Calculated properties

1. monoclinic lanthanum monosilicate: r2SCAN0 calculated widest gap near the Fermi level 7.196 eV, calculated gap between filled and empty levels 7.196 eV; vs experiment: optical gap 4.94 eV (undoped, indirect Tauc plot, diffuse reflectance)